{"compound": "AgAs2AuBa2", "space_group": "P-6m2", "method": "r2SCAN meta-GGA", "enthalpy of formation [eV per atom]": -1.02}
{"compound": "AlAsGa3Sb3", "space_group": "Cm", "method": "r2SCAN meta-GGA", "enthalpy of formation [eV per atom]": -0.27}
{"compound": "NaPS2", "space_group": "R3m", "method": "PET-OMAD-S (machine-learned potential)", "enthalpy of formation [eV per atom]": -0.46}
{"compound": "Cl2Cs4I3Tl", "space_group": "P1", "method": "r2SCAN meta-GGA", "enthalpy of formation [eV per atom]": -1.81}
{"compound": "Ga2Mg6N", "space_group": "Fm-3m", "method": "DFT-LDA", "enthalpy of formation [eV per atom]": -0.33}
{"compound": "Ba4S7SeSn2", "space_group": "P1", "method": "HSE06 hybrid DFT", "remark": "doubtful: it includes the strain energy of another functional's geometry", "enthalpy of formation [eV per atom]": -1.58}
{"compound": "Au3Sn", "space_group": "Pmmn", "method": "r2SCAN meta-GGA", "enthalpy of formation [eV per atom]": -0.01}
{"compound": "BNb2", "space_group": "R-3m", "method": "vdW-DF3-opt2", "enthalpy of formation [eV per atom]": -0.23}
{"compound": "Au4Cu", "space_group": "I4/mmm", "method": "r2SCAN+D4+SOC", "enthalpy of formation [eV per atom]": -0.03}
{"compound": "AsC2PTi4", "space_group": "P-6m2", "method": "HSE06 hybrid DFT", "remark": "doubtful: it includes the strain energy of another functional's geometry", "enthalpy of formation [eV per atom]": -1.10}
{"compound": "CuPb5Y", "space_group": "P4/mmm", "method": "HSE06 hybrid DFT", "enthalpy of formation [eV per atom]": -0.11}
{"compound": "AgCaClSe", "space_group": "R-3m", "method": "DFT-LDA", "enthalpy of formation [eV per atom]": -1.50}
{"compound": "Pt2NiAl", "space_group": "P4/mmm", "method": "MACE-MPA-0 (machine-learned potential)", "enthalpy of formation [eV per atom]": -0.69}
{"compound": "As2CsMg3PZn", "space_group": "Pmm2", "method": "LAK", "remark": "doubtful: it includes the strain energy of another functional's geometry", "enthalpy of formation [eV per atom]": -0.68}
{"compound": "HfPt2S6", "space_group": "C2/m", "method": "DFT-LDA", "remark": "doubtful: it includes the strain energy of another functional's geometry", "enthalpy of formation [eV per atom]": -0.94}
{"compound": "Ge2HfNbSc2", "space_group": "P-4m2", "method": "LDA+SOC", "remark": "doubtful: it includes the strain energy of another functional's geometry", "enthalpy of formation [eV per atom]": -0.69}
{"compound": "SSe2Sn4Te", "space_group": "P4/mmm", "method": "r2SCAN meta-GGA", "enthalpy of formation [eV per atom]": -0.34}
{"compound": "Co3Ga4Mn", "space_group": "P4/mmm", "method": "optB86b-vdW", "enthalpy of formation [eV per atom]": -0.26}
{"compound": "Mo4N5Ta", "space_group": "Amm2", "method": "HSE06 hybrid DFT", "enthalpy of formation [eV per atom]": -0.46}
{"compound": "Cd3Rh4Ti", "space_group": "P4/mmm", "method": "AM05", "enthalpy of formation [eV per atom]": -0.29}
{"compound": "La2NaO5STa", "space_group": "Pc", "method": "GGA-PBEsol", "enthalpy of formation [eV per atom]": -2.86}
{"compound": "Ir2PtZr", "space_group": "P4/mmm", "method": "r2SCAN+rVV10", "enthalpy of formation [eV per atom]": -0.90}
{"compound": "Bi2PdPtSr2", "space_group": "Pc", "method": "rev-vdW-DF2", "remark": "doubtful: it includes the strain energy of another functional's geometry", "enthalpy of formation [eV per atom]": -0.63}
{"compound": "AlGa2InN2Sb2", "space_group": "Pm", "method": "PET-MAD-S 1.6 (machine-learned potential)", "enthalpy of formation [eV per atom]": -0.15}